Computed values

α-quartz SiO2(0001) with 9.7 F per nm², etch step (*O)SiF3 + CF4(g) → *OCF3 + SiF4(g) (CF4 breaking the last Si-O back bond; once the site has reacted with 1 HF), 1.44 nm² cell / r²SCAN+rVV10 (remark: one edge is a state of the slab's back) / theoretical gap of the thin slab with its surface states (before the step): 6.56 eV / theoretical gap of the thin slab with its surface states (at the transition state): 2.72 eV / theoretical gap of the thin slab with its surface states (after the step, with any gaseous product gone): 6.51 eV
Si(100)-(2×1):Cl with one Cl per dimer atom, etch step (*Si)2(*SiCl)Si• + Cl2(g) → (*Si)2(*SiCl)SiCl + Cl(g) (the dangling bond taking Cl from Cl2), cell area 1.18 nm² / HSE06-D3(BJ)//r²SCAN+rVV10 (remark: its electronic state is in doubt; its k-points omit Γ, so the gap may be too wide) / theoretical gap of the thin slab with its surface states (at the transition state): 0.62 eV